Calculated properties

AlIn₇As₈ (#216) | r2SCAN+rVV10 | theoretical density: 5.42 g/cc | energy above the convex hull of competing phases: 8 meV/atom | cohesive energy: 3.30 eV atom⁻¹
RbBaSbO4 (Pnma) | DFT-r2SCAN | theoretical density: 5.00 g/cc | energy above the convex hull of competing phases: 23 meV/atom | cohesive energy: 4.49 eV atom⁻¹
Nb₅Ga₂₃BePO₄₈ (#1) | DFT-r2SCAN | theoretical density: 5.48 g/cc | energy above the convex hull of competing phases: 57 meV/atom | cohesive energy: 5.31 eV atom⁻¹
Al₃BC (#73) | DFT-r2SCAN | theoretical density: 2.85 g/cc | energy above the convex hull of competing phases: 101 meV/atom | cohesive energy: 5.01 eV atom⁻¹ | D(EF): 0.03 per eV per atom
NiCu7 (Fm-3m) | DFT-r2SCAN | theoretical density: 9.27 g/cc | energy above the convex hull of competing phases: 6 meV/atom | cohesive energy: 3.98 eV atom⁻¹ | D(EF): 0.30 per eV per atom
SnGeO₄ (#109) | DFT-r2SCAN | theoretical density: 6.60 g/cc | energy above the convex hull of competing phases: 50 meV/atom | cohesive energy: 4.88 eV atom⁻¹
Ti (P6/mmm) | DFT-r2SCAN | theoretical density: 4.64 g/cc | energy above the convex hull of competing phases: -1 meV/atom | cohesive energy: 4.69 eV atom⁻¹ | D(EF): 0.72 per eV per atom [experimental value: Ti (P63/mmc): density = 4.5 g/cm³ (298 K), cohesive energy = 469.9 kJ/mol]
In2W2Mo3O10 (P-1) | DFT-r2SCAN | theoretical density: 7.01 g/cc | cohesive energy: 5.63 eV atom⁻¹ | D(EF): 0.14 per eV per atom
Ti₆Sr₂O₁₃ (#12) | r2SCAN+U | theoretical density: 4.28 g/cc | energy above the convex hull of competing phases: 16 meV/atom
CsLiMg₆B₁₄F₅₆ (#147) | DFT-r2SCAN | theoretical density: 2.06 g/cc | energy above the convex hull of competing phases: 8 meV/atom | cohesive energy: 5.17 eV atom⁻¹
Cd₅Hg₅Se₄S₆ (#3) | r2SCAN+rVV10 | theoretical density: 6.47 g/cc | energy above the convex hull of competing phases: 39 meV/atom | cohesive energy: 2.46 eV atom⁻¹
Ru₂NaK₃O₈ (#15) | DFT-r2SCAN | theoretical density: 3.38 g/cc | energy above the convex hull of competing phases: 21 meV/atom | cohesive energy: 4.26 eV atom⁻¹
AuW₂Ta (#129) | DFT-r2SCAN | theoretical density: 18.61 g/cc | energy above the convex hull of competing phases: 72 meV/atom | cohesive energy: 6.86 eV atom⁻¹ | D(EF): 0.65 per eV per atom
WAs2O7 (P1) | r2SCAN+U | theoretical density: 5.18 g/cc
LiSrCaMg2AlN4 (C2/m) | DFT-r2SCAN | theoretical density: 3.42 g/cc | cohesive energy: 4.18 eV atom⁻¹
Ba₉H₂F₁₆ (#139) | r2SCAN+rVV10 | theoretical density: 4.83 g/cc | energy above the convex hull of competing phases: 6 meV/atom | cohesive energy: 5.24 eV atom⁻¹